Q: What does LAK give for a neutral Cr vacancy in tetragonal CrAl [P4/nmm, No. 129] (32-atom simulation cell) (remark: doubtful)?
A: The degree of spin polarisation around EF is -4.73 %, the net μ_spin per cell is 2.634 μB and the highest spin magnetic moment among all atomic sites is 2.628 μB.

Task: estimate the SevenNet-0 (machine-learned potential) result for a neutral F interstitial in CsScHgF6 [P312] (27-atom cell, from the pure elements).
Answer: formation enthalpy -0.9 eV

Task: estimate the r²SCAN+D3(BJ)-ATM result for I incorporated on the Te sublattice in 1T-SiTe2 [P-3m1, No. 164] (substituted fraction x = 1/36) (remark: doubtful).
Answer: electronic density of states near the Fermi level (within about 0.4 eV) 0.333 states/eV per atom

Task: estimate the DFT-LDA result for orthorhombic Sn5Ge3O8 [Pmm2, No. 25].
Answer: calculated bandgap 0.3 eV

Task: estimate the LAK result for tetragonal Ga2Mg5Bi [I4/mmm, No. 139] (remark: doubtful).
Answer: electronic density of states near the Fermi level (within about 0.4 eV) 0.291 states/eV per atom

Q: What does r²SCAN+rVV10 give for tetragonal Ta7Mo [I4/mmm, No. 139]?
A: The calculated bandgap is 0.0 eV.

Task: estimate the hybrid DFT (HSE06) result for MgCdZn3Te5 [Imm2].
Answer: ΔEf -0.7 eV per atom

Q: What does SOGGA give for tetragonal HfZr2Zn3 (110) [P4/mmm, No. 123] (9.3 Å thick) (remark: doubtful: it includes the strain energy of another functional's geometry)?
A: The surface energy per unit area is 2.0 J m-2.

Q: What does DFT (r2SCAN) give for a neutral vanadium-on-Mn antisite in orthorhombic V6MnRu [Amm2, No. 38] (32-atom simulation cell)?
A: The mean outward relaxation of the nearest neighbours around the defect is 0.039 angstrom and the max. displacement of host atoms is 0.053 angstrom.

Q: What does r²SCAN+D3(BJ)-ATM give for rhombohedral Ge3C (11-20) [R-3m, No. 166] (9.1 Å thick)?
A: The electronic density of states near the Fermi level (within about 0.2 eV) is 0.313 states/eV per atom.

Task: estimate the DFT (PBEsol) result for a neutral Ga vacancy (next to 3 As, 2 Ga and 1 Sb) in monoclinic Ga2AsSb [P2_1, No. 4] (32-atom simulation cell).
Answer: mean outward relaxation of the nearest neighbours around the defect 0.011 angstrom and max. displacement of host atoms 0.237 angstrom

Q: What does DFT (PBEsol) give for Al substituting for Pd (next to 4 Co, 5 Ni and 3 Pd) in Co2Pd3Ni3 [Cm] (1 in 9)?
A: The electronic density of states near the Fermi level (within about 0.4 eV) is 1.211 states/eV per atom, the degree of spin polarisation around EF is -58.45 %, the net μ_spin per cell is 17.49 μB and the highest spin magnetic moment among all atomic sites is 1.831 μB.

Q: What does r²SCAN+rVV10 give for a sheet of MnSnSe4 [C2/m] (1 layer)?
A: The highest spin magnetic moment among all atomic sites is 3.392 μB.

Task: estimate the HSEsol+SOC result for tetragonal Au2AgIn [I-4m2, No. 119].
Answer: electronic density of states near the Fermi level (within about 0.2 eV) 0.258 states/eV per atom and mean magnitude of the group velocity on the Fermi surface 11.97 10⁵ m/s

Q: What does DFT (r2SCAN) give for a neutral Li interstitial in Al2S3 [R-3] (70-atom cell)?
A: The max. displacement of host atoms is 0.163 angstrom.

Q: What does r²SCAN+D3(BJ)-ATM give for Br incorporated on the S sublattice in vysotskite (PdS) [P4_2/m, No. 84] (substituted fraction x = 1/16)?
A: The ΔE_sub is 0.8 eV.